baddeleyite (ZrO2), pair made of substitutional calcium on the zirconium site and substitutional nitrogen on the oxygen site (CaZr–NO), charge +3, at a 3-fold site of O, C1 symmetry, local vibrational mode: the 2nd highest of 3, mainly a stretch of O-N
functional: r²SCAN
remark: its lab check passed, but had no case like this; the structure may be metastable in r2SCAN
harmonic wavenumber: 1180 cm-1
harmonic wavenumber (¹⁵N in place of ¹⁴N at the defect's N): 1155 cm-1
harmonic wavenumber (¹⁸O in place of ¹⁶O at an O 1.28 Å from the defect's N): 1157 cm-1

surface-hydroxylated α-Al2O3(0001) with bridge-bonded OH at an areal density of 15.3 nm⁻², band of the bend of OH bonded to two Al (the highest in wavenumber of 3 such; 2 modes per cell) at the reacting site after the step Ru(dmbd)(CO)3 → Ru(dmbd)(CO)2* + CO (dmbd = 2,3-dimethylbutadiene), supercell cross-section 1.4 nm²
functional: PBEsol
remark: such values missed their lab check in r2SCAN+rVV10; the product may have lower forms
harmonic wavenumber (intensity-weighted mean): 896 cm-1

α-cristobalite SiO2(101) surface with 4.9 single silanol groups per nm², band of the O-H stretch of OH bonded to Ru (one mode per cell) at the reacting site after the step O-Ru(C5H5)* + H2O + H2O → O-Ru(OH)* + CpH + H2O (earlier: RuCp2 binds at O-H and loses Cp as CpH), supercell cross-section 1.6 nm²
functional: rev-vdW-DF2
remark: such values missed their lab check in r2SCAN+rVV10; the product may have lower forms
harmonic wavenumber: 3676 cm-1

a-Si3N4 surface model with NH2 and NH terminations (areal densities of 4.3 and 4.3 nm⁻², respectively), band of the C-H stretch of CH3 bonded to N (the 2nd highest in wavenumber of 3 such; one mode per cell) at the reacting site after the step N-H* + Hf(NMe2)4 → N-Hf(NMe2)3* + HNMe2, supercell cross-section 1.2 nm²
functional: PBEsol
remark: such values missed their lab check in r2SCAN+rVV10; one small patch, and a learned potential made the glass; the product may have lower forms
harmonic wavenumber: 2916 cm-1

Ru(0001), with a quarter layer of O in hcp hollows (2×2), band of the antisymmetric C-H stretch of CH3 bonded to N (the higher in wavenumber of 2 such; 9 modes per cell) at the reacting site after the step Ti(NMe2)4 → Ti(NMe2)3* + NMe2*, 1.0 nm² cell
functional: rev-vdW-DF2
remark: such values missed their lab check in r2SCAN+rVV10; the product may have lower forms
harmonic wavenumber (intensity-weighted mean): 2944 cm-1

hexagonal GaN, pair made of substitutional phosphorus on the nitrogen site and a beryllium interstitial defect (P_N–Be_i), charge +2, Cs symmetry, local vibrational mode: the 2nd highest of 6
functional: r²SCAN
remark: may lie within the host's longitudinal optical band
harmonic wavenumber: 785 cm-1

bare monoclinic HfO2(-111), band of the antisymmetric Hf-O stretch of O bonded to three Hf (mixed with the antisymmetric Hf-O stretch of O bonded to two Hf; skeletal bend at Hf bonded to seven O; one mode per cell) at the reacting site after the step HfCl3* → HfCl2* + Cl* (earlier: HfCl4 dissociates at its bond to Cl), 1.3 nm² cell
functional: rev-vdW-DF2
remark: such values missed their lab check in r2SCAN+rVV10; the product may have lower forms; less sure, as it couples to atoms that were held
harmonic wavenumber: 623 cm-1

Ir(111), with a quarter layer of O in fcc hollows (2×2), band of the antisymmetric C-H stretch of CH3 bonded to C (2 modes per cell) at the reacting site after the step Ru(EtCp)2 → C14H17Ru* + H* (Ru(EtCp)2 dissociates at a C-H bond of an ethyl's CH3), 1.0 nm² cell
functional: rev-vdW-DF2
remark: such values missed their lab check in r2SCAN+rVV10; the product may have lower forms
harmonic wavenumber (intensity-weighted mean): 2998 cm-1

otherwise H-covered Si(110), band of the Si-H stretch of SiH bonded to three Si (2 modes per cell) beside the reacting site before the step SiH3Cl(g) → SiH3* + Cl* (at two bonded surface atoms (bare Si and bare Si)), 1.3 nm² cell
functional: r²SCAN+rVV10
harmonic wavenumber (intensity-weighted mean): 2145 cm-1
anharmonic wavenumber (Morse estimate): 2064 cm-1
harmonic wavenumber with D in place of H: 1542 cm-1

bare AlN(10-10), band of the Al-N stretch of N bonded to Al and two C (one mode per cell) at the reacting site after the step Hf(NMe2)4 → Hf(NMe2)3* + NMe2*, 0.9 nm² cell
functional: HSE06-D3(BJ)
remark: the product may have lower forms; less sure, as it couples to atoms that were held
harmonic wavenumber: 610 cm-1

hexagonal La2O3 in P-3m1, pair made of substitutional silicon on the lanthanum site and the oxygen self-interstitial (Si_La–O_i), charge -1, at a 4-fold site of O, C1 but nearly Cs symmetry, local vibrational mode: the 3rd highest of 5
functional: RPBE at r²SCAN's lattice
remark: its lab check passed, but had no case like this; the structure may be metastable in r2SCAN
harmonic wavenumber: 768 cm-1

Rh(111) (clean), band of the antisymmetric Rh-Si stretch of SiH bonded to Cl and two Rh (one mode per cell) at the reacting site before the step SiH2Cl* → SiH2* + Cl* (earlier: SiH2Cl2 dissociates at its bond to Cl), supercell cross-section 1.0 nm²
functional: r²SCAN+rVV10
remark: such values missed their lab check in r2SCAN+rVV10
harmonic wavenumber: 330 cm-1
harmonic wavenumber with D in place of H: 316 cm-1

θ-TaN(0001), with a full layer of NH in the places of the next N, band of the bend of NH bonded to three Ta (the highest in wavenumber of 3 such; 3 modes per cell), supercell cross-section 0.9 nm²
functional: PBEsol
remark: such values missed their lab check in r2SCAN+rVV10; an idealized termination
harmonic wavenumber (intensity-weighted mean): 761 cm-1

bixbyite In2O3 in Ia-3, pair made of substitutional magnesium on the indium site and substitutional silicon on the indium site (MgIn–SiIn), charge 0, C1 symmetry, local vibrational mode: the 6th highest of 6 found about its light atoms, in a phonon gap
functional: r²SCAN
remark: its lab check passed, but had no case like this; the structure may be metastable in r2SCAN; further local modes may be missing; may lie within the host's longitudinal optical band
harmonic wavenumber: 273 cm-1
harmonic wavenumber (²⁶Mg in place of ²⁴Mg at the defect's Mg): 271 cm-1

amorphous InGaZnO4 with a surface OH density of 6.9 nm⁻², band of the Ga-O stretch of OH bonded to Ga (one mode per cell) at the reacting site after the step O-MoO2Cl* + H2O → O-MoO2(OH)* + HCl (earlier: MoO2Cl2 binds at O-H and loses Cl as HCl), supercell cross-section 1.2 nm²
functional: r²SCAN+rVV10
remark: such values missed their lab check in r2SCAN+rVV10; one small patch, and a learned potential made the glass; the product may have lower forms
harmonic wavenumber: 542 cm-1
harmonic wavenumber with D in place of H: 520 cm-1

4H-SiC, pair made of substitutional phosphorus on the carbon site and substitutional phosphorus on the silicon site (PC–PSi), 4H polytype, charge 0, Cs symmetry, local vibrational mode: the 2nd highest of 3, mostly of atoms other than the defect's P, in a phonon gap
functional: PBEsol at r²SCAN's lattice
remark: its lab check passed, but had no case like this
harmonic wavenumber: 710 cm-1

bare Mo(110), band of the bend of NH bonded to C and two Mo (the 2nd highest in wavenumber of 3 such; one mode per cell) at the reacting site after the step aniline → NHPh* + H* (aniline dissociates at a bond to H), 1.1 nm² cell
functional: r²SCAN+rVV10
remark: such values missed their lab check in r2SCAN+rVV10; the product may have lower forms
harmonic wavenumber: 769 cm-1

Cu(100) (clean), gain peak (mostly the rock of CH3 bonded to N) in the infrared difference spectrum (after less before, reacting groups only, field normal to the surface, 20 cm-1 line width) of the step SiMe3(NMe2) → SiMe3* + NMe2*, supercell cross-section 1.0 nm²
functional: r²SCAN+rVV10
remark: such values missed their lab check in r2SCAN+rVV10; the product may have lower forms
harmonic wavenumber: 1208 cm-1

zinc blende GaAs, pair made of substitutional zinc on the gallium site and a lithium interstitial defect (Zn_Ga–Li_i), charge 0, C2v symmetry, local vibrational mode: the 3rd highest of 3
functional: PBEsol at r²SCAN's lattice
harmonic wavenumber (64-site cell, one k-point): 338 cm-1